Computed values

Formula & Symmetry & Method & D(E) averaged from about 0.4 eV below to about 0.4 eV above EF [states/eV per atom] \\
\hline
Sc2FeSiSn & C2/m & SG4 & 0.682 \\